Calculated properties

Zr5MnSb2 [I4/mcm, No. 140] was studied in DFT-PBEsol, where its calculated VBM–CBM gap equals 0.00 eV.
ZrTiSe2Te2 [Pm, No. 6] was studied in HSE06+D3(BJ), where its calculated VBM–CBM gap equals 0.00 eV.